## gaseous TaF4(OH)⁻, doublet, anion of: tetrafluoro(hydroxo)tantalum
ωB97X-D3(BJ) results
widest F–Ta–O angle: 118 degrees